## WMo2N3 (P-6m2)
PET-MAD-S 1.6 (machine-learned potential) results
mean atomic volume: 10 Å3/atom

## HfZrWMo3 (R3m), neutral Mo vacancy, 24-atom cell
r2SCAN meta-GGA results
DOS near EF (about ±0.4 eV): 0.718 states/eV per atom

## (100) LuZrSb surface (I4/mmm), 6.4 Å thick film
r2SCAN meta-GGA results
remark: doubtful: it includes the strain energy of another functional's geometry
γ_surf: 1.4 J/m²

## (110) Cs2MoTlF6 surface (Fm-3m), 10.1 Å thick film
r2SCAN meta-GGA results
γ_surf: 0.3 J/m²